Simulation summary

PBEsol run on MgSeTeZn in R3m, #160 (remark: doubtful: the cell and its end members may not have kept one structure) finished: energy of mixing from MgZnSe2 and MgZnTe2 in the R3m structure = 74.90 meV/atom